Calculated properties

Calculations on the (010) surface of Cd3ZnS3Te (Cm) (6.2 Å film) with DFT-r2SCAN yield an ionisation energy of 6.06 eV.